Computed values

## 0.25 ML O(hcp)/Ru(0001)-(2×2), C atom (in CO; bonded to O, and to Ru of the surface) of reacted Cr(CO)6 (split into C5CrO5 (on Ru) and CO (on Ru)), adsorbed at a surface density of 0.99 × 10¹⁴ per cm²
r²SCAN+rVV10 results
remark: other products may be lower
bond length C-O: 1.15 Å
bond length C-Ru (to the surface): 1.89 Å
height above the adsorbate-free surface's top heavy atom: 0.7 Å

## amorphous ternary oxide containing indium and gallium in a mole ratio of 3 to 1, O atom (bonded to 4 In; 2.86 Å from the defect) at interstitial H (charge +1; as a hydroxyl; nearest metals Ga at 2.3 Å, In at 2.6 Å, In at 2.8 Å, In at 3.0 Å and In at 3.0 Å)
LAK on r²SCAN geometries results
remark: such values missed their lab check; a learned potential made the glass
quadrupole coupling C_Q of ¹⁷O: 3.14 MHz